First-principles data

At the PBEsol on HSE06 geometries level, a tantalum–nitrogen defect pair (Ta_Hf–N_O) in Hf1 O2 in No. 29 (charge +1, spin 1/2, on the O site with 3 Hf at a mean 2.10 Å, about C1 symmetry, nucleus: Ta with 1 N at 2.00 Å and 6 O at 2.02 to 2.15 Å, part of the defect, 2.0 Å from the atom with the most spin) (remark: transition-metal guests' couplings missed their lab check; the electron may be partly the host's own; the isotropic part lacks core polarization) shows a dipolar hyperfine coupling constant of ¹⁸¹Ta (T in A∥ = a_iso + 2T) of 2.12 MHz. At the DD-PBE0 on HSE06 geometries level, Ta on Zr's site next to Y on Zr's site in monoclinic ZrO2 in P21/c (charge -1, spin 1/2, about C1 symmetry, nucleus: Ta with 7 O at 2.01 to 2.24 Å, part of the defect and with the most spin) (remark: transition-metal guests' couplings missed their lab check; the orbital term is left out, and may be large; the isotropic part lacks core polarization) shows a dipolar hyperfine coupling constant of ¹⁸¹Ta (T in A∥ = a_iso + 2T) of -64.1 MHz.